* free-standing Hf0.5Zr0.5O2 slab (parent phase: tetragonal P42/nmc, orientation: (100), cation layers: 3), bare slab with cations ordered in alternating Hf and Zr planes, Miller indices for a 3.6 × 3.6 × 5.2 Å cell: LDA on r²SCAN+rVV10 geometries (remark: not checked against measurements; the film left that phase as it relaxed, and what it became depends on the search) magnitude of the difference between its faces' vacuum levels 0.41 eV